First-principles data

[MGGAC] Ga5FeOs4 in P4/mmm: calculated band gap E_g = 0.00 eV
[rMS-RPBEl] Ag2SiS3 in P21/c, +1% [010] uniaxial strain: calculated band gap E_g = 1.70 eV
[revTPSS] SnAu2Sb in P4/mmm, -0.8% [110] uniaxial strain: calculated band gap E_g = 0.00 eV
[HSE] PbNb6Ti in Amm2: calculated band gap E_g = 0.00 eV